{"formula": "Ba4CaSnSi8B4O28", "sg": "Fmm2", "case": "(110) surface", "xc": "r²SCAN", "surface energy per unit area [J m-2]": 1.3}
{"formula": "TaOs3", "sg": "Pm-3m", "xc": "r²SCAN", "magnetic moment per atom [μB/atom]": 0.0}
{"formula": "Cu2 Ge3 O8", "sg": "#12", "xc": "r²SCAN", "formation energy [eV atom⁻¹]": -1.4}
{"formula": "Br3 Cs2 Hg1 I1 (101) surface", "sg": "#11", "xc": "r²SCAN", "surface energy per unit area [J m-2]": 0.1}